Simulation summary

DFT (r2SCAN) gives ZrAu$_6$Zn (C2/m, #12) an elastic constant (C46) of -5.1 GPa.